the gas-phase dissociation AlCl2(OH2)⁻ (in loosely held pieces) → AlCl2⁻ + H2O was studied in ωB97M-V//ωB97X-D3(BJ) (remark: not checked against measurements), where its 0 K dissociation energy equals 0.44 eV.
Within ωB97M-V//ωB97X-D3(BJ), the gas-phase dissociation SiH(NCO)⁺ → SiH + NCO⁺ (remark: not checked against measurements) is found to have a 0 K dissociation energy of 7.62 eV.
Within ωB97M-V//ωB97X-D3(BJ), the gas-phase reaction CH$_2$NH$_2$⁻ → NH$_2$CH + H⁻ (parent molecule: aminomethyl radical) (remark: not checked against measurements; the ion is at best metastable) is found to have a 0 K dissociation energy of 1.76 eV.
the gas-phase dissociation Nb(NtBu)(OH)2⁻ → Nb(OH)2 + NtBu⁻ was studied in ωB97M-V//ωB97X-D3(BJ) (remark: not checked against measurements), where its 0 K dissociation energy equals 5.58 eV.
Within ωB97M-V//ωB97X-D3(BJ), AsH(NH$_2$)⁻(g) → AsH⁻(g) + NH$_2$(g) (remark: not checked against measurements) is found to have a 0 K dissociation energy of 2.49 eV.
the gas-phase dissociation Mo(CO)5(PMe3)⁺ → Mo(CO)5 + PMe3⁺ was studied in ωB97M-V//ωB97X-D3(BJ) (remark: not checked against measurements; far from the other functionals), where its 0 K dissociation energy equals 2.60 eV.
Within ωB97M-V//ωB97X-D3(BJ), the gas-phase dissociation AlH2(NH2)⁺ → AlH2 + NH2⁺ (remark: not checked against measurements) is found to have a 0 K dissociation energy of 6.35 eV.
Within ωB97M-V//ωB97X-D3(BJ), the gas-phase dissociation CoClBr⁺ → CoBr⁺ + Cl (remark: not checked against measurements) is found to have a 0 K dissociation energy of 2.13 eV.
Within ωB97M-V//ωB97X-D3(BJ), the gas-phase dissociation CdI2⁻ → CdI⁻ + I (remark: not checked against measurements) is found to have a 0 K dissociation energy of 2.08 eV.
Within ωB97M-V//ωB97X-D3(BJ), the gas-phase dissociation RhCp(py)⁻ (rearranged) → Rh(py)⁻ (rearranged) + Cp (py: pyridine) (remark: not checked against measurements) is found to have a 0 K dissociation energy of 3.71 eV.
Within ωB97M-V//ωB97X-D3(BJ), the gas-phase dissociation Co(CO)2(NO)(OH2)⁻ (in loosely held pieces) → Co(CO)2(NO)⁻ + H2O (remark: not checked against measurements; spin-contaminated) is found to have a 0 K dissociation energy of 0.36 eV.
Within ωB97M-V//ωB97X-D3(BJ), the gas-phase dissociation Al(nPr)Cl2⁺ → AlCl2⁺ + nPr (remark: not checked against measurements) is found to have a 0 K dissociation energy of 1.85 eV.